Computed values

[PBEsol on HSE06 geometries] monoclinic HfO₂ (space group P2₁/c, #14), vacancy-carbon pair (VO–CO), charge -1, spin 1/2, on the O site with 4 Hf at a mean 2.20 Å and the O site with 3 Hf at a mean 2.08 Å, about C1 symmetry, nucleus: Hf with 5 O at 2.09 to 2.20 Å and 1 C at 2.11 Å, 4.1 Å from the atom with the most spin: net spin on the atom (in its Voronoi cell) = 0.153 electrons